Computed values

IrAg2F6 (P-31m) by DFT-PBEsol => ΔEf -1.2 eV per atom
Pd2IrTe6 (P-31m), neutral Te-site vacancy (V_Te), 27-atom supercell by vdW-DF-cx => average DOS within approximately ±0.4 eV of the Fermi level 0.467 states/eV per atom
Al9NbTi2 (Immm) by DFT-PBEsol => ΔEf -0.4 eV per atom
CsBH4 (cesium borohydride) (F-43m), (001) surface, 14.4 Å thick film by DFT-r2SCAN => surface energy per unit area 0.1 J/m2